Compound, Symmetry, System, Theory, Remark, Result
monoclinic Mo₅Ru₃Ni₂, Cm, under 2.5 GPa, r2SCAN meta-GGA, -, average DOS within approximately ±0.2 eV of the Fermi level 0.890 states/eV per atom
BiAlO3, R3m, -, r2SCAN meta-GGA, -, effective mass of electrons 0.32 m_0
hexagonal Nb₂Fe₃Co, P6₃/mmc, -, PBEsol+DMFT, -, largest screened d-shell local moment in the paramagnetic phase 0.601 Bohr magnetons; highest instantaneous on-site magnetic moment of the d electrons 1.893 Bohr magnetons; mass enhancement factor 1.611
monoclinic C₃HClTe₃, P2₁/c, under 4 GPa, rVV10, -, effective mass of electrons 0.68 m_0
monoclinic TiMo₃Se₅Te₃, Cm, "(100) biaxial strain, ε = +1.5%", DFT-LDA, -, average DOS within approximately ±0.4 eV of the Fermi level 0.414 states/eV per atom
orthorhombic RbCNS, Pbcm, in the KCNS lattice, GGA-PBEsol, doubtful, effective mass of electrons 1.14 m_0
hexagonal zirconium disulfide, P6₃mc, in the ZrSe₂ lattice, rVV10, -, Hill-averaged shear modulus G_H 13.77 GPa; VRH-averaged elastic modulus E 31.64 GPa; elastic stiffness constant C11 99.30 GPa; elastic stiffness constant C12 13.87 GPa; elastic stiffness constant C13 -1.18 GPa
monoclinic In₃AlSb₄, Pc, -, HSE06 hybrid DFT, -, ΔE_f -0.24 eV/atom